First-principles data

Compound & Case & Functional & Remark & Quadrupole coupling C_Q of ¹¹⁵In [MHz] \\
\hline
amorphous InGaZnO4 of low density (5.24 g/cm³) & In atom (bonded to 5 O; 3.99 Å from the defect) at an O vacancy (charge +2; the missing O was bonded to 2 In and 2 Zn; nearest metals Zn at 2.3 Å, In at 2.5 Å, Zn at 3.1 Å, Ga at 3.3 Å and In at 3.3 Å) & HSE06 on r2SCAN geometries & such values missed their lab check, which had only other elements; a learned potential made the glass & 209 \\